| crystal | space group | functional | result |
|---|---|---|---|
| Au1 Ca4 Sn8 | Pmm2 | r2SCAN | 5d orbital population per Au atom (occupied states) 9.7; EF-referenced center of mass of the occupied Au 5d partial DOS -5.05 eV; 5s orbital population per Sn atom (occupied states) 1.6; EF-referenced center of mass of the occupied Sn 5s partial DOS -6.99 eV; 5p orbital population per Sn atom (occupied states) 3.0; EF-referenced center of mass of the occupied Sn 5p partial DOS -2.37 eV |
| Ba1 Cu1 Zn4 | C2/m | r2SCAN | 5p orbital population per Ba atom (occupied states) 6.0; EF-referenced center of mass of the occupied Ba 5p partial DOS -14.01 eV; 3d orbital population per Cu atom (occupied states) 9.8; EF-referenced center of mass of the occupied Cu 3d partial DOS -3.31 eV; 3d orbital population per Zn atom (occupied states) 10; EF-referenced center of mass of the occupied Zn 3d partial DOS -7.49 eV |
| Ba2MnI6 | P21/c | r²SCAN+U+rVV10 | 5p orbital population per Ba atom (occupied states) 6.0; occupied Ba 5p band centre relative to the VBM -12.55 eV; 3d orbital population per Mn atom (occupied states) 5.3; occupied Mn 3d band centre relative to the VBM -3.72 eV; 5p orbital population per I atom (occupied states) 5.7; occupied I 5p band centre relative to the VBM -1.56 eV |
| Ir1 Ti1 V1 W1 | F-43m | r2SCAN | 5d orbital population per Ir atom (occupied states) 7.8; EF-referenced center of mass of the occupied Ir 5d partial DOS -4.02 eV |